First-principles data

Within PBEsol, the neutral V_{Sn} defect in orthorhombic SnPtTe in Pca2_1 (24-atom supercell) is found to have a N(E) within ~0.4 eV of E_F of 0.291 states/eV per atom.

Within r2SCAN+rVV10, the neutral v_{Se} defect in cubic Ni3VSe4 in P-43m (32-atom supercell) is found to have a N(E) within ~0.4 eV of E_F of 0.756 states/eV per atom.

Within r²SCAN, a neutral Sc vacancy (site 3 of 3) in Sc4InBiO in P21/m (28-atom cell) is found to have a N(E) within ~0.4 eV of E_F of 0.703 states/eV per atom.

TiW2Mo4Al in R-3m was studied in r²SCAN, where its N(E) within ~0.4 eV of E_F equals 0.765 states/eV per atom.

tetragonal Pd4LaSr3 in P4/mmm was studied in r²SCAN, where its N(E) within ~0.4 eV of E_F equals 0.351 states/eV per atom.

Within PBEsol, the P_{N} defect in tetragonal IrLaSiN in P4/nmm (1 out of 8) is found to have a N(E) within ~0.4 eV of E_F of 0.314 states/eV per atom.

Within rVV10, the Te_{Se} defect (site 4 of 7) in monoclinic W3TaSSe7 in Cm (with 14.3% tellurium) is found to have a N(E) within ~0.4 eV of E_F of 0.340 states/eV per atom.

The neutral V_{Se} defect (site 4 of 4) in trigonal TaHf2S2Se4 in P3m1 (36-atom supercell) was studied in rVV10, where its N(E) within ~0.4 eV of E_F equals 0.263 states/eV per atom.

Within PBEsol, the Bi_{Ti} defect in hexagonal Ti2GeN in P6_3/mmc (with 25% bismuth) is found to have a N(E) within ~0.4 eV of E_F of 0.504 states/eV per atom.

Within OFR2, orthorhombic GaPt2Mg in Fmmm is found to have a N(E) within ~0.4 eV of E_F of 0.236 states/eV per atom.

tetragonal Y8Ge5S in I-4 was studied in HSEsol, where its N(E) within ~0.4 eV of E_F equals 0.590 states/eV per atom.

Within MVS, the Ti_{V} defect in L12 Co3V (1 out of 8) is found to have a N(E) within ~0.4 eV of E_F of 1.112 states/eV per atom.

Within PBEsol, tetragonal Sn2GaIn in P4/mmm (remark: doubtful: the k-mesh, or the interpolation on it, may be too coarse) is found to have a N(E) within ~0.4 eV of E_F of 0.400 states/eV per atom.

Within r²SCAN, Ba2SrMnS5O in I4mm is found to have a N(E) within ~0.4 eV of E_F of 0.554 states/eV per atom, a spin polarization near the Fermi level of 35.40 % and a maximum site-projected spin moment of 2.680 μ_B.

The neutral V_{Ta} defect (next to 6 Ru and 8 Ta) in orthorhombic RuTa2 in Cmcm (36-atom supercell) was studied in r²SCAN, where its N(E) within ~0.4 eV of E_F equals 0.590 states/eV per atom.

The neutral N_{C} defect in trigonal Ti6CN in P-31c (48-atom supercell) was studied in r2SCAN+rVV10 (remark: doubtful: the average over energy may be far from the value at the Fermi level itself, and can even change the other way), where its N(E) within ~0.4 eV of E_F equals 0.809 states/eV per atom.